## monoclinic Cu2HgSnSe3Te (space group Cm)
HSE06 results
volume: 26.2 Å³/atom

## rhombohedral SnHfS4 (space group R3m)
r²SCAN+rVV10 results
volume: 22.4 Å³/atom